HSE run on CaCo2SiGe (No. 107) finished: formation energy = -0.34 eV per atom